Within PBE0-D3(BJ)//ωB97X-D3(BJ), the formation of the SiI⁺/O⁻ ion pair in electron collisions with free SiOI molecules (remark: not checked against measurements) is found to have a thermodynamic threshold (T = 0 K) of 11.47 eV. Within PBE0-D3(BJ)//ωB97X-D3(BJ), the gas-phase dissociative electron attachment e⁻ + SiF3Cl → SiF3 + Cl⁻ (remark: not checked against measurements) is found to have a thermodynamic threshold (T = 0 K) of 1.39 eV. the gas-phase ion-pair formation e⁻ + Ru(allyl) → Ru⁺ + allyl⁻ + e⁻ was studied in CCSD(T)//ωB97X-D3(BJ) (remark: not checked against measurements; some of this molecule's thresholds have a large triples correction; an atom's spin-orbit lowering may be too small), where its thermodynamic threshold (T = 0 K) equals 9.56 eV. the gas-phase dissociative electron attachment e⁻ + TeEt2 → TeEt + C2H5⁻ was studied in CCSD(T)//ωB97X-D3(BJ) (remark: not checked against measurements), where its thermodynamic threshold (T = 0 K) equals 2.38 eV. Within B2GP-PLYP-D3(BJ)//ωB97X-D3(BJ), the gas-phase dissociative ionization e⁻ + Y(SH) → Y + SH⁺ + 2 e⁻ (remark: not checked against measurements; an atom's spin-orbit lowering may be too small) is found to have a thermodynamic threshold (T = 0 K) of 14.26 eV. the gas-phase dissociative electron attachment e⁻ + WOCl4(AsH3) → WOCl3(AsH3) + Cl⁻ was studied in B2GP-PLYP-D3(BJ)//ωB97X-D3(BJ) (remark: not checked against measurements), where its thermodynamic threshold (T = 0 K) equals -0.83 eV. Within CCSD(T)//ωB97X-D3(BJ), the gas-phase dissociative ionization e⁻ + InHMe → InH⁺ + CH3 + 2 e⁻ (remark: not checked against measurements) is found to have a thermodynamic threshold (T = 0 K) of 9.09 eV. Within PBE0-D3(BJ)//ωB97X-D3(BJ), the gas-phase ion-pair formation e⁻ + Al(NEtMe2) → Al⁻ + NEtMe2⁺ + e⁻ (remark: not checked against measurements) is found to have a thermodynamic threshold (T = 0 K) of 7.67 eV. Within ωB97M-V//ωB97X-D3(BJ), the gas-phase ion-pair formation e⁻ + Pd(hfac)2 → Pd(hfac)⁺ + hfac⁻ + e⁻ (hfac: hexafluoroacetylacetonato) (remark: not checked against measurements) is found to have a thermodynamic threshold (T = 0 K) of 8.22 eV. Within B2GP-PLYP-D3(BJ)//ωB97X-D3(BJ), the gas-phase dissociative electron attachment e⁻ + MoO2Cl2(NHMe2) → MoOCl2(NHMe2) + O⁻ (remark: not checked against measurements; a ground state's spin is unsure) is found to have a thermodynamic threshold (T = 0 K) of 4.62 eV. the reaction SiCl(g) + e⁻ → Si⁺(g) + Cl⁻(g) + e⁻ was studied in PBE0-D3(BJ)//ωB97X-D3(BJ) (remark: not checked against measurements), where its thermodynamic threshold (T = 0 K) equals 9.09 eV. Within CCSD(T)//ωB97X-D3(BJ), the gas-phase dissociative ionization e⁻ + CH2C≡CH → C2H⁺ + CH2 + 2 e⁻ (parent molecule: propargyl radical) (remark: not checked against measurements) is found to have a thermodynamic threshold (T = 0 K) of 17.78 eV. the IrF₅ + F⁻ channel of DEA to gaseous IrF₆ was studied in B2GP-PLYP-D3(BJ)//ωB97X-D3(BJ) (remark: not checked against measurements; includes a large, rough spin-orbit shift), where its thermodynamic threshold (T = 0 K) equals -0.28 eV. Within PBE0-D3(BJ)//ωB97X-D3(BJ), the gas-phase dissociative ionization e⁻ + BCl2(OiPr) → BCl2⁺ + OiPr + 2 e⁻ (remark: not checked against measurements) is found to have a thermodynamic threshold (T = 0 K) of 13.12 eV. Within CCSD(T)//ωB97X-D3(BJ), the Br-loss channel forming BFBr⁻ in DEA to gaseous BFBr₂ (remark: not checked against measurements) is found to have a thermodynamic threshold (T = 0 K) of 2.55 eV. the gas-phase dissociative ionization e⁻ + AlMe(OEt) → AlMe⁺ + OEt + 2 e⁻ was studied in B2GP-PLYP-D3(BJ)//ωB97X-D3(BJ) (remark: not checked against measurements; a structure keeps a stray imaginary mode), where its thermodynamic threshold (T = 0 K) equals 11.09 eV.